| Crystal | Space group | Theory | net magnetization [Bohr magnetons per atom] |
|---|---|---|---|
| quadruple perovskite SrCu3Fe4O12 | Im-3 | r2SCAN+U | 0.00 |
| MgNiO2 | No. 141 | r2SCAN+U | 0.00 |
| AgMg3Cl8 | No. 12 | r2SCAN+rVV10 | 0.00 |
| NpBr2F | No. 160 | r2SCAN+rVV10 | 1.00 |
| TaCrP | No. 62 | r2SCAN meta-GGA | 0.60 |
| quadruple perovskite CaCu3Mn4O12 | Im-3 | r2SCAN+U | 0.45 |
| Pt2CrS6 | No. 12 | r2SCAN+rVV10 | 0.27 |
| Ti2VO6 | P42/mnm | r2SCAN+U | 0.00 |
| Mg6VO8 | Fm-3m | r2SCAN+U | 0.07 |
| Ti2O3 | No. 2 | r2SCAN+U | 0.00 |
| TiTa2O6 | No. 12 | r2SCAN+U | 0.00 |
| Sc3Se | No. 63 | r2SCAN meta-GGA | 0.00 |
| La2Co3 | P-3m1 | r2SCAN+rVV10 | 1.27 |
| pyrochlore Gd2Ru2O7 | - | r2SCAN meta-GGA | 0.00 |
| CaCo2Cl6 | No. 12 | r2SCAN+U+rVV10 | 0.00 |
| Ba6IrIn | No. 12 | r2SCAN+rVV10 | 0.00 |